We ran optB88-vdW//rev-vdW-DF2 on HCOOH(ads) → CHOH(ads) + O(ads) on the Ru(10-11) surface (remark: the same calculation in rev-vdW-DF2 missed its lab check) and found that its activation barrier relative to the adsorbed reactant is 0.56 eV and its E_TS − E(gas-phase reactant) is -0.51 eV.